Crystal, System, Functional, Remark, Result
"amorphous multicomponent oxide with In, Ga and Zn cations in a mole ratio of 1:3:2", "O atom (bonded to 2 Ga and 1 Zn; 3.60 Å from the defect) at interstitial H (charge -1; as a hydroxyl; nearest metals Ga at 2.4 Å, Ga at 2.5 Å, Ga at 2.5 Å, Ga at 2.7 Å and In at 3.3 Å)", HSE06 on r2SCAN geometries, "such values missed their lab check; a learned potential made the glass; it may ionize in a larger cell; metals trap two of the electrons, and in HSE06 such forms are almost never as stable as charge +1", C_Q(¹⁷O) 5.06 MHz
a-InGaZnO4 model prepared by cooling at 270 K/ps, "O atom (bonded to 2 In, 1 Ga and 1 Zn at 1.85 to 2.36 Å), defect-free, melt-quenched sample 7", DFT-r2SCAN, "such values missed their lab check; a learned potential made the glass; the sign means little, as η is near 1", C_Q(¹⁷O) 2.52 MHz; EFG asymmetry parameter η 0.96
"amorphous multicomponent oxide with In, Ga and Zn cations in a mole ratio of 2:2:1", "O atom (bonded to 2 In and 1 Ga at 1.78 to 2.17 Å), defect-free, melt-quenched sample 7", r2SCAN with semicore states, such values missed their lab check; a learned potential made the glass, C_Q(¹⁷O) 4.69 MHz
amorphous In2O3 (a-In2O3), "O atom (bonded to 3 In; 3.10 Å from the defect) at an O vacancy (charge +2; the missing O was bonded to 4 In; nearest metals In at 2.1 Å, In at 2.2 Å, In at 2.3 Å, In at 2.7 Å and In at 3.5 Å)", HSE06 on r2SCAN geometries, such values missed their lab check; a learned potential made the glass; the structure isn't a minimum in HSE06; includes a lasting rearrangement of the glass, C_Q(¹⁷O) 5.20 MHz
amorphous In-Zn-O with In:Zn = 5:1, "O atom (bonded to 2 In and 2 Zn; 2.93 Å from the defect) at an O vacancy (charge 0; the missing O was bonded to 4 In; nearest metals In at 2.1 Å, In at 2.2 Å, In at 2.6 Å, In at 2.7 Å and Zn at 3.3 Å)", LAK on r2SCAN geometries, such values missed their lab check; a learned potential made the glass; the structure isn't a minimum in HSE06, C_Q(¹⁷O) 1.67 MHz
"amorphous multicomponent oxide with In, Ga and Zn cations in a mole ratio of 2:1:1", "O atom (bonded to 3 In and 1 Ga; 2.87 Å from the defect) at an O vacancy (charge +2; the missing O was bonded to 2 In and 1 Ga; nearest metals In at 2.2 Å, Ga at 2.9 Å, Zn at 3.2 Å, In at 3.4 Å and Ga at 3.8 Å)", LAK on r2SCAN geometries, such values missed their lab check; a learned potential made the glass, C_Q(¹⁷O) -3.36 MHz
amorphous In-Ga-Zn oxide (In:Ga:Zn = 5:1:3), "O atom (bonded to 2 In and 2 Zn at 1.89 to 2.30 Å), defect-free, quenched sample 1", HSE06 on r2SCAN geometries, such values missed their lab check; a learned potential made the glass, C_Q(¹⁷O) -2.46 MHz
amorphous In-Ga-Zn oxide (In:Ga:Zn = 1:1:2), "O atom (bonded to 1 Ga and 3 Zn; 3.73 Å from the defect) at an O vacancy (charge +2; the missing O was bonded to 2 In and 2 Zn; nearest metals In at 2.0 Å, Zn at 2.4 Å, In at 2.5 Å, Zn at 3.2 Å and Zn at 3.3 Å)", HSE06 on r2SCAN geometries, "such values missed their lab check; a learned potential made the glass; includes a lasting rearrangement of the glass; the sign means little, as η is near 1", C_Q(¹⁷O) -3.07 MHz
"amorphous multicomponent oxide with In, Ga and Zn cations in a mole ratio of 2:1:3", "O atom (bonded to 1 In and 3 Zn at 1.97 to 2.14 Å), defect-free, melt-quenched sample 2", HSE06 on r2SCAN geometries, "such values missed their lab check; a learned potential made the glass; the sign means little, as η is near 1", C_Q(¹⁷O) 2.82 MHz
"amorphous multicomponent oxide with In, Ga and Zn cations in a mole ratio of 3:1:1", "O atom (bonded to 4 In; 3.91 Å from the defect) at interstitial H (charge +1; as a hydroxyl; nearest metals In at 2.4 Å, In at 2.5 Å, In at 2.6 Å, Ga at 3.1 Å and In at 3.1 Å)", LAK on r2SCAN geometries, such values missed their lab check; a learned potential made the glass, C_Q(¹⁷O) 1.27 MHz
amorphous In-Zn-O with In:Zn = 1:1, "O atom (bonded to 2 In and 2 Zn; to 2 In and 3 Zn without the defect; 2.45 Å from the defect) at interstitial H (charge -1; as H on metal; nearest metals Zn at 1.7 Å, In at 1.8 Å, Zn at 2.5 Å, In at 2.8 Å and Zn at 3.3 Å)", LAK on r2SCAN geometries, such values missed their lab check; a learned potential made the glass; usually not the lowest form at this charge, C_Q(¹⁷O) -3.30 MHz
amorphous In-Ga-O with In:Ga = 3:1, "O atom (bonded to 3 In; 2.76 Å from the defect) at an O vacancy holding one H (charge +1; as H on metal; the missing O was bonded to 3 In; nearest metals In at 2.0 Å, In at 2.1 Å, In at 2.2 Å, In at 3.7 Å and In at 3.7 Å)", DFT-r2SCAN, such values missed their lab check; a learned potential made the glass, C_Q(¹⁷O) 6.18 MHz; EFG asymmetry parameter η 0.07
amorphous In-Ga oxide (In:Ga = 1:1), "O atom (bonded to 1 In and 2 Ga; 3.87 Å from the defect) at an O vacancy holding one H (charge +1; as H on metal; the missing O was bonded to 1 In and 2 Ga; nearest metals Ga at 1.8 Å, Ga at 2.2 Å, In at 2.5 Å, Ga at 2.8 Å and In at 3.6 Å)", HSE06 on r2SCAN geometries, such values missed their lab check; a learned potential made the glass, C_Q(¹⁷O) 4.34 MHz
"amorphous multicomponent oxide with In, Ga and Zn cations in a mole ratio of 4:2:3", "O atom (bonded to 4 In; to 3 In without the defect; 2.69 Å from the defect) at an O vacancy holding one H (charge -1; as H on metal; the missing O was bonded to 3 In; nearest metals In at 1.7 Å, In at 2.1 Å, In at 2.3 Å, Ga at 3.0 Å and Zn at 3.1 Å)", LAK on r2SCAN geometries, "such values missed their lab check; a learned potential made the glass; it may ionize in a larger cell; metals trap two of the electrons, and in HSE06 such forms are almost never as stable as charge +1", C_Q(¹⁷O) -1.82 MHz
amorphous Ga2O3, "O atom (bonded to 3 Ga at 1.88 to 1.92 Å) (the lower in coupling of 2 such), defect-free, quenched sample 2", HSE06 on r2SCAN geometries, such values missed their lab check; a learned potential made the glass, C_Q(¹⁷O) 5.37 MHz
amorphous In-Ga-O with In:Ga = 1:5, "O atom (bonded to 3 Ga; 2.45 Å from the defect) at an O vacancy (charge 0; the missing O was bonded to 2 In and 2 Ga; nearest metals In at 2.0 Å, In at 2.0 Å, Ga at 2.1 Å, Ga at 2.5 Å and Ga at 3.1 Å)", HSE06 on r2SCAN geometries, such values missed their lab check; a learned potential made the glass, C_Q(¹⁷O) 6.64 MHz
amorphous In-Ga oxide (In:Ga = 1:2), "O atom (bonded to 1 In and 2 Ga; 3.27 Å from the defect) at interstitial H (charge -1; as H on metal; nearest metals Ga at 1.5 Å, Ga at 2.2 Å, Ga at 2.8 Å, Ga at 3.1 Å and Ga at 3.7 Å)", DFT-r2SCAN, such values missed their lab check; a learned potential made the glass; usually not the lowest form at this charge; includes a lasting rearrangement of the glass, C_Q(¹⁷O) -5.57 MHz; EFG asymmetry parameter η 0.73
"amorphous multicomponent oxide with In, Ga and Zn cations in a mole ratio of 3:2:1", "O atom (bonded to 4 In at 2.13 to 2.29 Å), defect-free, melt-quenched sample 2", HSE06 on r2SCAN geometries, such values missed their lab check; a learned potential made the glass, C_Q(¹⁷O) 3.02 MHz
amorphous In-Ga oxide (In:Ga = 2:1), "O atom (bonded to 3 Ga; 3.69 Å from the defect) at interstitial H (charge +1; as a hydroxyl; nearest metals Ga at 2.5 Å, Ga at 2.6 Å, In at 2.7 Å, In at 2.8 Å and In at 2.9 Å)", DFT-r2SCAN, such values missed their lab check; a learned potential made the glass, C_Q(¹⁷O) 5.33 MHz; EFG asymmetry parameter η 0.80
amorphous In-Ga-Zn oxide (In:Ga:Zn = 5:1:6), "O atom (bonded to 2 In, 1 Ga and 1 Zn at 1.95 to 2.33 Å), defect-free, quenched sample 2", r2SCAN with semicore states, such values missed their lab check; a learned potential made the glass, C_Q(¹⁷O) -1.04 MHz
"amorphous multicomponent oxide with In, Ga and Zn cations in a mole ratio of 1:2:1", "O atom (bonded to 3 Ga; 3.97 Å from the defect) at interstitial H (charge -1; as H on metal; nearest metals Zn at 1.5 Å, Ga at 2.1 Å, In at 3.3 Å, Zn at 3.4 Å and Ga at 3.5 Å)", DFT-r2SCAN, such values missed their lab check; a learned potential made the glass; usually not the lowest form at this charge; includes a lasting rearrangement of the glass, C_Q(¹⁷O) 5.77 MHz; EFG asymmetry parameter η 0.46
amorphous In-Ga-Zn oxide (In:Ga:Zn = 4:1:1), "O atom (bonded to 3 In; 2.73 Å from the defect) at interstitial H (charge -1; as H on metal; nearest metals Zn at 1.7 Å, In at 2.1 Å, Ga at 2.2 Å, In at 3.2 Å and In at 3.7 Å)", LAK on r2SCAN geometries, such values missed their lab check; a learned potential made the glass; usually not the lowest form at this charge; includes a lasting rearrangement of the glass, C_Q(¹⁷O) 5.54 MHz
amorphous Ga-Zn oxide (Ga:Zn = 5:1), "O atom (bonded to 3 Ga; 3.03 Å from the defect) at interstitial H (charge -1; as a hydroxyl; nearest metals Ga at 2.6 Å, Zn at 2.7 Å, Ga at 3.1 Å, Ga at 3.2 Å and Ga at 3.3 Å)", HSE06 on r2SCAN geometries, "such values missed their lab check; a learned potential made the glass; metals trap two of the electrons, and in HSE06 such forms are almost never as stable as charge +1; includes a lasting rearrangement of the glass", C_Q(¹⁷O) 4.58 MHz
amorphous In-Zn-O with In:Zn = 1:3, "O atom (bonded to 2 In and 2 Zn; 2.74 Å from the defect) at an O vacancy holding one H (charge -1; as H on metal; the missing O was bonded to 1 In and 3 Zn; nearest metals In at 1.4 Å, Zn at 1.8 Å, Zn at 2.1 Å, Zn at 2.7 Å and Zn at 3.3 Å)", LAK on r2SCAN geometries, "such values missed their lab check; a learned potential made the glass; it may ionize in a larger cell; metals trap two of the electrons, and in HSE06 such forms are almost never as stable as charge +1; the sign means little, as η is near 1", C_Q(¹⁷O) -1.90 MHz
amorphous In-Ga-Zn oxide (In:Ga:Zn = 1:3:6), "O atom (bonded to 4 Zn at 1.91 to 2.09 Å), defect-free, quenched sample 4", r2SCAN with semicore states, such values missed their lab check; a learned potential made the glass, C_Q(¹⁷O) 0.97 MHz
"amorphous multicomponent oxide with In, Ga and Zn cations in a mole ratio of 2:3:1", "O atom (bonded to 1 In and 2 Ga at 1.85 to 2.12 Å), defect-free, melt-quenched sample 1", r2SCAN with semicore states, such values missed their lab check; a learned potential made the glass, C_Q(¹⁷O) 4.65 MHz
"amorphous multicomponent oxide with In, Ga and Zn cations in a mole ratio of 2:1:2", "O atom (bonded to 1 In, 1 Ga and 2 Zn; 2.72 Å from the defect) at an O vacancy holding one H (charge -1; as H on metal; the missing O was bonded to 1 In, 1 Ga and 1 Zn; nearest metals Ga at 1.8 Å, Zn at 2.0 Å, In at 2.5 Å, Zn at 3.0 Å and Zn at 3.3 Å)", LAK on r2SCAN geometries, "such values missed their lab check; a learned potential made the glass; it may ionize in a larger cell; metals trap two of the electrons, and in HSE06 such forms are almost never as stable as charge +1; includes a lasting rearrangement of the glass", C_Q(¹⁷O) -2.73 MHz